DFT results

With r2SCAN+rVV10, we obtain for a surface Zn atom (bonded to 3 O, and to N of the adsorbate; 1.0 Å below the adsorbate-free surface's top heavy atom) beside the adsorbed product of the step O-H* + Ta(NMe2)5 → O-Ta(NMe2)4* + HNMe2 on hydroxylated w-ZnO(0001) with a bridging OH coverage of 5.6 nm⁻² (surface coverage 0.92 nm⁻²) (remark: the slab has an unscreened polarization field; the product may have lower forms) a d_min(Zn–O) of 1.96 Å, a d_max(Zn–O) of 2.09 Å and a r(Zn_surf–N_ads) of 2.01 Å.